Computed values

formula & theory & remark & hopping barrier on the upper terrace [eV] & hopping barrier along the step's foot [eV] & barrier for descending the step by a hop, from its upper edge [eV] & Ehrlich-Schwoebel barrier by a hop (descent saddle less terrace saddle) [eV] & barrier for descending the step by exchange, from its upper edge [eV] & Ehrlich-Schwoebel barrier by exchange (descent saddle less terrace saddle) [eV] \\
\hline
single Ti adatom at a densely packed step edge of Pt(100) & PBEsol & the same calculation in r2SCAN+rVV10 missed its lab check on barriers; the adatom is metastable, as it's lower once it enters or rearranges the surface & 1.361 & 0.962 & 1.554 & 0.485 & 0.465 & -0.604 \\
single Mg adatom at a square-microfacet (A-type) step on the Rh(111) surface & RPBE & the same calculation in r2SCAN+rVV10 missed its lab check on barriers & 0.079 & 0.293 & 0.398 & 0.396 & 0.796 & 0.794 \\
one Pd adatom at the triangular-microfaceted B step of the Au(111) surface & RPBE & the same calculation in r2SCAN+rVV10 missed its lab check on barriers & 0.067 & 0.338 & 0.511 & 0.306 & 0.262 & 0.057 \\